Simulation summary

At the HSE06 level, the (100) face of RhPt8Al2 intermetallic (C2/m, No. 12) (13.3 Å film) (remark: doubtful: it includes the strain energy of another functional's geometry) shows an E_surf of 2.06 J/m2.
At the optB88-vdW level, F at the O position (F_O) (site 3 of 3) in AsLiO4Rb2 (Cmc2_1, No. 36) (1 in 24) shows a net spin magnetisation per cell of 1 Bohr magnetons and a largest local magnetic moment (spin contribution) of 0.338 Bohr magnetons.
According to r²SCAN, the (110) face of Ni2AgCu5 intermetallic (Pmm2, No. 25) (8.3 Å film) has a mean nearest-neighbour (NN) spacing of 2.479 Å, a slab thickness between the outermost nuclei of 6.728 Å and a smallest interatomic separation of 2.435 Å.
According to r2SCANh, Bi substituting for Ta in LaTaO4 (Cmc21) (1 in 4) has a theoretical largest energy gap near the Fermi level of 3.633 eV and a theoretical E_LUMO − E_HOMO of 3.633 eV.
According to r²SCAN, a neutral Hf vacancy (V_Hf) in ordered Hf0.5Ti1.5P (I4mm, No. 107) (30-atom cell, from the pure elements) has a formation enthalpy of 3.66 eV.
According to r²SCAN, Co at the Ni position (Co_Ni) (site 3 of 3) in LaY2Ni9 intermetallic (C2/m, No. 12) (1 in 27) (remark: doubtful: the cells may be in different spin or electronic states, so their differences needn't come from the stated change) has a density of states within about 0.4 eV of the Fermi energy of 0.804 states/eV per atom and a net spin magnetisation per cell of 6.036 Bohr magnetons.
At the HSEsol+SOC level, a (001) thin film of yttrium platinum silicide Y2PtSi (about 7 Å thick (on the ordered crystal's own axes), with Sc for the outermost Y) shows a theoretical VBM–CBM gap of 0.00 eV.
According to PBEsol, Pd4AuIn3 intermetallic (P4/mmm, No. 123) has a density of states within about 0.4 eV of the Fermi energy of 0.353 states/eV per atom.
At the r²SCAN level, Al4HfZr2C6 (R-3m) shows a lattice parameter along the a axis of 3.331 Å and a c lattice constant of 49.04 Å.
At the AM05 level, a neutral Zn vacancy (V_Zn) in RuCu3Zn4 intermetallic (P4/mmm, No. 123) (32-atom cell, from the pure elements) (remark: doubtful: it includes the strain energy of another functional's geometry) shows a formation enthalpy of 2.19 eV.
According to MGGAC, the (110) face of cesium potassium iridium hydride Cs2KIrH6 (Fm-3m, No. 225) (9.3 Å film) has an ionization potential (IP) of 3.61 eV.
According to MACE-MPA-0 (machine-learned potential), Pt at the Cu position (Pt_Cu) in AgCuGeHgS4 (I-4, No. 82) (1 in 4) has an energy of substitution of 1.13 eV.
At the MS2 level, the (11-20) face of AsI6Li2Tl (R-3, No. 148) (10.8 Å film) (remark: doubtful: it includes the strain energy of another functional's geometry) shows an E_surf of 0.13 J/m2.
According to HSE06, Ag at the Sr position (Ag_Sr) in strontium tin oxide Sr2SnO4 (P4_2/ncm, No. 138) (1 in 8) (remark: doubtful: it includes the strain energy of another functional's geometry) has an energy of substitution of 7.28 eV.
At the HSE06 level, Hg2SeTe2Zn (C2, No. 5) shows an average electron effective mass of 0.32 mₑ.
According to r²SCAN, the (100) face of plutonium osmium silicide PuOs2Si2 (I4/mmm, No. 139) (8.2 Å film) has a net spin moment of 0.96 Bohr magnetons per atom.